Zr<sub>4</sub>S<sub>5</sub> (C2/m, monoclinic) / DFT (r2SCAN) / heat of formation: -1.78 eV/atom
Y2W3O12 (R-3c) / DFT (r2SCAN) / density: 4.10 g cm⁻³ / energy relative to competing phases: 17 meV atom⁻¹ / cohesive energy of the solid: 6.74 eV/atom; vs expt.: Y2W3O12 (Pbcn): density = 4.4 g/cm³
PtSiS (R3, rhombohedral) / r2SCAN+rVV10 / shear modulus: 93 GPa / elastic modulus (E): 235 GPa
PdPb<sub>2</sub>Bi<sub>2</sub> (P4/nmm, tetragonal) / linear response in PBEsol, with spin-orbit coupling / electron-phonon coupling constant λ including spin-orbit coupling: 1.33
NiPtRh<sub>2</sub>O<sub>6</sub> (R3, rhombohedral) / Meep, on r2SCAN+U with the gap of HSE06 / wire-grid PER at 365 nm: 20.0 dB / wire grid polarizer transmission (365 nm): 66 %
fluorite-type NiSi<sub>2</sub> / r2SCAN, with independent particles / extinction coefficient k of the film at 193 nm: 2.75 / n (film, λ = 193 nm): 1.95 / absorber thickness for OD = 3 at λ = 193 nm: 38 nm
NiTiO<sub>3</sub> (R3c, rhombohedral) / HSE06, on the structure from r2SCAN, of the electrons alone, at long wavelengths / refractive index: 2.289 / optical birefringence: 0.136
Y2Si2O7 (Fd-3m), (110) surface / DFT (r2SCAN) / specific surface energy: 1.04 J/m^2
B<sub>2</sub>CN (0 1 3) surface (Pmma, orthorhombic) / DFT (r2SCAN) / E<sub>vac</sub> − E<sub>F</sub>: 4.02 eV
Cu<sub>12</sub>MgAl<sub>3</sub>S<sub>15</sub>Cl (R3m, rhombohedral) / DFT (r2SCAN) / bulk modulus B<sub>0</sub>: 83 GPa
K<sub>6</sub>AlO<sub>3</sub> (P-1, triclinic) / DFT (r2SCAN) / heat of formation: -1.47 eV/atom
MnSi<sub>4</sub>P<sub>5</sub> (P1, triclinic) / DFT (r2SCAN) / heat of formation: -0.18 eV/atom
AlHS (10-17) surface (R3m, rhombohedral) / r2SCAN+rVV10 / specific surface energy: 0.46 J/m^2
HfAlB<sub>4</sub> (P6/mmm, hexagonal) / G0W0@r2SCAN / G0W0 electron lifetime at 2 eV: 13.3 fs / mean free path for inelastic scattering of 2 eV electrons at the G0W0 level: 9.3 nm / mean free path for inelastic scattering of 5 eV electrons at the G0W0 level: 2.9 nm / inelastic lifetime τ of 2 eV holes in the G0W0 approximation: 13.6 fs / hole λ<sub>inel</sub> (2 eV, G₀W₀): 8.0 nm
SbSiTe3 (R-3) / r2SCAN+rVV10 / average volume per atom: 32.4 Å3/atom
Er<sub>3</sub>Si<sub>5</sub> (P-62m, hexagonal) / r2SCAN+rVV10 / average volume per atom: 18.7 Å3/atom